Computed values

Task: estimate the SCAN result for the (10-10) wurtzite AlN surface (10.8 Å thick).
Answer: E$_{vac}$ − E$_{CBM}$ 2.76 eV
As measured, AlN (wurtzite, P63mc) has an electron affinity of 1.9 eV (298 K).

Q: What does revPBE give for the (010) surface of Nb2WVO8 in Cmm2 (6.8 Å film) (remark: not the ground state)?
A: The work function Φ is 4.71 eV.

Task: estimate the MACE-MPA-0 (machine-learned potential) result for a neutral vacant O site (3-fold site) in HfO$_{8}$TiZr$_{2}$ in I-4, no. 82 (24-atom cell, chemical potentials of the pure elements).
Answer: formation energy 5.41 eV

Q: What does DFT-r2SCAN give for HfS$_{4}$W in P-6m2, no. 187 (remark: doubtful)?
A: The DOS within ~0.4 eV of E$_{F}$ is 0.128 states/eV per atom.